Simulation summary

| compound | symmetry | system | theory | remark | result |
|---|---|---|---|---|---|
| 2D NbOCl2 (monolayer, NbOI2 prototype) | - | ε = -2% along the M–O chain direction, halogen-bridged axis held fixed, relaxed from a polar initial structure | PBEsol | not checked against measurements; it has no polar well | valence band maximum relative to the vacuum above -5.978 eV; conduction band minimum relative to the vacuum above -5.290 eV |
| monoclinic hafnium oxide | P21/c | Sn–Nb defect pair (Sn_Hf–Nb_Hf), charge 0, spin 1/2, about C1 symmetry, nucleus: Sn with 7 O at 2.03 to 2.36 Å, part of the defect, 3.4 Å from the atom with the most spin | DD-PBE0 on HSE06 geometries | the isotropic part lacks core polarization | isotropic ¹¹⁹Sn hyperfine coupling a -1294 MHz; axial ¹¹⁹Sn hyperfine coupling b (A∥ = a + 2b) -10.3 MHz |
| undoped tetragonal ZrO2 (P42/nmc) with charge-uncompensated vacancies on 3.12% of O sites | - | in its most stable orientation for a coherent match to the (111) plane of the polar polymorph under +2% biaxial strain, Zr32O62 supercell | r2SCAN | the same calculation in r2SCAN+rVV10 missed its lab check | energy relative to the polar Pca21 film 14.8 meV per formula unit |
| zinc-blende gallium arsenide | F-43m | Ga–C defect pair (Ga_As–C_As), charge +1, Cs symmetry, local vibrational mode: the 3rd highest of 3, mainly a stretch of Ga-C | r2SCAN | the structure may be metastable in r2SCAN; the ground state's spin is unsure | isotope shift of the harmonic wavenumber (¹³C in place of ¹²C at the defect's C) -19.9 cm-1 |
| wurtzite AlN | P63mc | C on N's site next to Ge on Al's site, charge +1, spin 1/2, about Cs symmetry, nucleus: N with 4 Al at 1.86 to 1.91 Å, 3.15 Å from the atom with the most spin, mean of 2 alike | HSE06 | - | principal ¹⁴N hyperfine value (smallest in size) 0.48 MHz; principal ¹⁴N hyperfine value (middle in size) 0.52 MHz; principal ¹⁴N hyperfine value (largest in size) 5.21 MHz; core-polarization part of the isotropic ¹⁴N hyperfine coupling -1.43 MHz |
| wurtzite gallium nitride | P63mc | Mn–B defect pair (Mn_Ga–B_Ga), charge 0, spin 2, about C1 symmetry, nucleus: Mn with 4 N at 1.98 to 2.00 Å, part of the defect and with the most spin | HSE06 | transition-metal guests' couplings missed their lab check; the orbital term is left out, and may be large | principal ⁵⁵Mn hyperfine value (smallest in size) -61.0 MHz; principal ⁵⁵Mn hyperfine value (middle in size) -101 MHz; principal ⁵⁵Mn hyperfine value (largest in size) -124 MHz; core-polarization part of the isotropic ⁵⁵Mn hyperfine coupling -238 MHz |
| amorphous InGaZnO4 of low density (5.24 g/cm³) | - | In atom (neighbours O at 2.04, 2.11, 2.16 and 2.51 Å; nearest metal Zn at 3.05 Å; 1.94 Å from the defect) with the most spin in its sphere at an O vacancy with one H 4.1 Å away (charge 0; as H on metal; the missing O was bonded to 2 In and 1 Zn; the metals nearest to the vacant site are In at 1.8 Å, In at 1.9 Å, Zn at 2.2 Å, Zn at 2.5 Å and In at 3.5 Å) | HSE06 on r²SCAN geometries | a learned potential made the glass; this form is never the stable one in HSE06 | net s spin on the atom (in its PAW sphere) 0.100 electrons; net p spin on the atom (in its PAW sphere) 0.064 electrons; net d spin on the atom (in its PAW sphere) 0.011 electrons |
| the reaction CH2C(CH2)NH* → CH2C(CH2)N* + H* on Hf/N-terminated HfN(100) | - | - | harmonic transition-state theory on rev-vdW-DF2 | this method missed its lab check on barriers | log10 of the forward rate constant in s⁻¹ (200 °C) -1.4; log10 of the forward rate constant in s⁻¹ (300 °C) 1.1; log10 of the forward rate constant in s⁻¹ (400 °C) 2.9; log10 of the backward rate constant in s⁻¹ (300 °C, per site at unit coverages) 1.6 |
| interstitial oxygen near the interface between amorphous Al2O3 and the underlying amorphous InGaZnO4 | - | 5.0 Å from interface 2 in a-Al2O3, bonded to 1 O for q = +2 and to 3 Al for q = -2 | HISS | one site in one model; a metastable level in HSE06; its depth differs with its charge; the same calculation in HSE06 missed its lab check | transition level above valence band of amorphous InGaZnO4 (+1/0) 1.29 eV |
| interstitial C near the interface of SiO2 on 4H-SiC(1-100) | - | 0.6 Å into the amorphous SiO2 from interface 2, bonded to 1 O + 1 Si at charge +2, bonded to 3 Si at charge -2 | TASK | one site in one model; the same calculation in HSE06 missed its lab check | effective correlation energy U (charge +1) 1.13 eV |
| a free-standing (111) film of 6 cation layers cut from polar orthorhombic (Pca21) ZrO2 | - | polar axis c, 1×2 cell, with 2 × (OH⁻ added on the positive face and H⁺ added on the negative face), doped with 2 Y for Zr and 1 O vacancy per 92 Å² cell, dopants in the outermost cation layer at the polarization's negative face | LDA on r²SCAN+rVV10 geometries | not checked against measurements; includes a lasting rearrangement of the host; sensitive to the arrangement of H | change on doping in the vacuum-level step (polarization's positive face minus polarization's negative face) 0.40 eV |
| Ag (silver) | Fm-3m | Co at a substitutional site | RPBE on r²SCAN geometries | not checked against measurements | solution energy (against bulk Co) 1.34 eV |
| zinc-blende GaP | F-43m | Mg on Ga's site next to O on P's site, charge -2, Cs symmetry, atom: the defect's Mg, with 1 O, 3 P and 1 Ga as neighbours | r2SCAN | - | single-atom (Einstein) wavenumber (stiffest axis, with all other atoms held) 342 cm-1; single-atom (Einstein) wavenumber (middle axis, with all other atoms held) 251 cm-1; single-atom (Einstein) wavenumber (softest axis, with all other atoms held) 210 cm-1 |
| [SiO(C7H4O3)(OH)2]²⁻(aq) | - | tetrahedral, singlet, ligand bound by 1 phenolic O; ligand, in any protonation state: salicylate | B3LYP-D4/C-PCM with no outer waters | - | highest harmonic wavenumber 3821 cm-1 |
| α-cristobalite SiO2(101) with 2.4 OSiMe3 and 2.4 OH per nm² | - | Si atom (in SiH2; bonded to 2 H, and to C and Si of the surface) of reacted SiH2 (turned into CH5Si (with CH3 from the slab, on Si)), coverage 0.61 per nm² | PBEsol ΔSCF on r²SCAN+rVV10 geometries | its lab check passed, but had no case like this; one of several forms of this termination; other products may be lower | core-level Si 2p3/2 binding energy (from the vacuum level of the adsorbate-free surface, calibrated to one measured line) 104.76 eV; core-level Si 2p3/2 binding-energy shift (relative to the substrate's own line) -2.82 eV |
| H diffusion along the coincidence interface of Cu(111) with O-terminated α-quartz SiO2(0001) | - | matched at 4:1 surface cells, rotated by 0°, SiO2 strained by 2.8% and 2.8% | RPBE | the same calculation in r2SCAN missed its lab check; an idealized interface | activation energy including any defect formation (along [-101]) 1.24 eV; activation energy including any defect formation (along [1-21]) 1.26 eV; activation energy in the easiest direction minus the bulk's 0.93 eV; activation energy in the easiest direction minus the bulk's, plus the segregation energy -0.12 eV |
| amorphous In-Ga oxide (In:Ga = 3:1) | - | In atom (bonded to 6 O; to 7 O without the defect; 2.64 Å from the defect) at interstitial H (charge -1; as a hydroxyl; nearest metals In at 2.5 Å, In at 2.6 Å, In at 2.8 Å, In at 3.0 Å and In at 3.3 Å) | r2SCAN | such values missed their lab check, which had only other elements; a learned potential made the glass; it may ionize in a larger cell; metals trap two of the electrons, and in HSE06 such forms are almost never as stable as charge +1 | quadrupole coupling C_Q of ¹¹⁵In 82 MHz; field-gradient asymmetry η 0.46 |
| ordered GeSe0.25S0.75 | P-1 | Al dopant on a Ge site, ordered compound, not a random alloy, Wyckoff site 2i, 3 × S at d_avg = 2.44 Å | r²SCAN+rVV10 | - | distance from the Al atom to its nearest neighbour, S (charge +1) 2.25 Å; displacement of the Al atom from the lattice site (charge +1) 0.70 Å; distance from the Al atom to its nearest neighbour, S (charge 0) 2.33 Å; displacement of the Al atom from the lattice site (charge 0) 0.27 Å; distance from the Al atom to its nearest neighbour, S (charge -1) 2.36 Å; displacement of the Al atom from the lattice site (charge -1) 0.15 Å |
| an O vacancy in amorphous In-Ga-Zn oxide (In:Ga:Zn = 1:1:2) | - | 32 sampled sites that can trap electrons, Fermi level at the conduction band minimum | HISS | a learned potential made the glass; not checked against measurements | share of sites whose stable charge is +2 12 % |
| antipolar Pbca Hf0.5Zr0.5O2 (011) slab in vacuum (12 cation layers) | - | bare slab with cations ordered in alternating Hf and Zr planes, Miller indices for a 10.0 × 5.2 × 5.1 Å cell | r²SCAN+rVV10 | not checked against measurements | spacing between cation layers 7 and 8 (counted from the face with the higher vacuum level) 1.815 Å; spacing between cation layers 8 and 9 (counted from the face with the higher vacuum level) 1.823 Å; spacing between cation layers 9 and 10 (counted from the face with the higher vacuum level) 1.818 Å; spacing between cation layers 10 and 11 (counted from the face with the higher vacuum level) 1.880 Å; spacing between cation layers 11 and 12 (counted from the face with the higher vacuum level) 1.633 Å |
| amorphous multicomponent oxide with In, Ga and Zn cations in a mole ratio of 1:1:4 | - | O atom (bonded to 1 In and 3 Zn at 1.92 to 2.27 Å), pristine structure from quench run 5 | r²SCAN with semicore states | such values missed their lab check; a learned potential made the glass | quadrupole coupling C_Q of ¹⁷O -2.51 MHz |
| h-boron nitride | P63/mmc | Mg–B defect pair (Mg_B–B_N), defect charge 0, spin quantum number S = 1/2, quasi-C1 symmetry, lattice fixed at experiment | HSE06 | - | net spin on all the B atoms 0.71 electrons; net spin on all the Mg atoms 0.07 electrons; net spin on all the N atoms 0.21 electrons |
| HfB2 (hafnium diboride) | P6/mmm | Re dopant on a Hf site | RPBE on r²SCAN geometries | not checked against measurements; may not be converged with the cell's size | solution energy (against bulk Re and bulk Hf) 3.89 eV |
| amorphous multicomponent oxide with In, Ga and Zn cations in a mole ratio of 1:4:1 | - | O atom (bonded to 1 In, 1 Ga and 2 Zn; 3.86 Å from the defect) at interstitial H (charge -1; as a hydroxyl; nearest metals Zn at 2.4 Å, Ga at 2.5 Å, In at 2.6 Å, Zn at 2.7 Å and Zn at 2.7 Å) | LAK on r²SCAN geometries | such values missed their lab check; a learned potential made the glass; it may ionize in a larger cell; metals trap two of the electrons, and in HSE06 such forms are almost never as stable as charge +1; the sign means little, as η is near 1 | quadrupole coupling C_Q of ¹⁷O -1.42 MHz |
| reaction Si3H8* → SiH3SiH2* + SiH3* on Si-terminated PtSi(011) (axes b < a < c) precovered with 15.8 Si per nm² | - | surface cell area 1.58 nm² | harmonic transition-state theory on r²SCAN+rVV10//rev-vdW-DF2 | the same calculation in rev-vdW-DF2 missed its lab check on clean surfaces' barriers; the search may have missed a lower arrangement of the layer | log10 of the forward rate constant in s⁻¹ (200 °C) 0.5; log10 of the forward rate constant in s⁻¹ (300 °C) 2.6; log10 of the forward rate constant in s⁻¹ (400 °C) 4.0; log10 of the reaction probability per collision from the gas (300 °C) -9.4 |
| the reaction SiHCl3* → SiCl3* + H* on Si-terminated TaSi2(10-12) precovered with 11.8 Si per nm² | - | 1.53 nm² cell | harmonic transition-state theory on optB88-vdW//rev-vdW-DF2 | the same calculation in rev-vdW-DF2 missed its lab check on clean surfaces' barriers; may be too fast, as any rise to the separated fragments isn't counted | log10 of the forward rate constant in s⁻¹ (200 °C) 4.0; log10 of the forward rate constant in s⁻¹ (300 °C) 5.3; log10 of the forward rate constant in s⁻¹ (400 °C) 6.3; log10 of the reaction probability per collision from the gas (300 °C) -5.6 |
| a Ge dangling bond (backed by two Ge and one O) with Al in place of the Ge near the interface of GeO2 on Ge(001) | - | 0.8 Å into the Ge from interface 1 | HSE06 | one site in one model; the defect moves or rebonds away from this site; a hybrid's energy for a metal is a doubtful reference; not checked against measurements | passivation reaction energy (negative if exothermic) exchanging atoms with fcc Al and Ge (Fermi level at mid-gap of Ge) -2.55 eV |
| amorphous oxide of In and Ga in the atomic ratio 1:2 | - | In atom (neighbours O at 2.08, 2.08, 2.11, 2.12 and 2.24 Å; nearest metal Ga at 2.91 Å; 2.49 Å from the defect) at an O vacancy (charge +2; the missing O was bonded to 2 In and 1 Ga; nearest metals Ga at 2.2 Å, In at 2.5 Å, Ga at 2.5 Å, In at 2.9 Å and In at 3.5 Å) | r2SCAN | not checked against measurements; a learned potential made the glass; without the cell's charged background, about 0.2 eV higher per unit of positive charge; with the core hole its sign may differ | initial-state In 1s binding-energy shift (relative to its element's mean in the defect-free film) -0.21 eV; initial-state In 1s binding-energy shift (relative to the same atom without the defect) 0.50 eV |
| aqueous cleavage of the Ti-N bond of Ti(OOH)(OH)2-NHTi(OH)3 (a cluster model of titanium nitride in peroxide) by HF2⁻ | - | 3 additional explicit water molecules, 1 M etchant, pathway in which the metal first binds the incoming group | ωB97M-V/C-PCM//B3LYP-D4 | this method missed its lab check; a structure keeps a stray imaginary mode; rough, as its top isn't a saddle; the metal has fewer neighbors than in many solids, so may react far more easily than its film; the metal may hold too few waters; ωB97M-V's barriers on metals are below measured ones; forms with a further bridge, which can be much lower, were left out | Gibbs energy barrier at 25 °C (largest rise from the reactants or any minimum reached first) 16.3 kJ/mol; log10 of the Eyring rate per bond in s⁻¹ (25 °C, 1 mol/L of etchant) 9.9 |
| a bilayer of MoSSe (Se-Mo-S from the bottom) on MoSSe (S-Mo-Se from the bottom) in AbA BcB stacking | - | under a vertical pressure of 1 GPa, sites lettered from the bottom, anions in capitals | optB86b-vdW | not checked against measurements | valence band maximum relative to the vacuum above -6.006 eV; conduction band minimum relative to the vacuum above -4.760 eV |
| germanium (100)-(2×1) surface with one SH group and one hydrogen atom per dimer and the groups lined up on one side of the row | - | band of the rock of CH3 bonded to N (mixed with the antisymmetric N-C stretch of CH3 bonded to N; the 3rd highest in wavenumber of 3 such; 6 modes per cell) at the reacting site after the step S-H* + Hf(NMe2)4 → S-Hf(NMe2)3* + HNMe2, cell area 1.3 nm² | PBEsol | not checked against measurements; the product may have lower forms; rough, from few k-points | infrared intensity (per cell, summed over both in-plane directions) 11 km/mol |
| fluorinated α-Al2O3(0001), with 15.3 bridging F per nm² | - | band of the Al-F stretch of F bonded to two Al (mixed with the symmetric Al-F stretch of F bonded to two Al; motion of the slab's own bonds; 20 modes per cell), cell area 1.4 nm² | r²SCAN+rVV10 | - | mean length of the stretching bonds 1.759 Å; Cartesian force constant between the bond's two atoms (along the bond) 12.6 eV/Å²; share of the named motion in the band 71 % |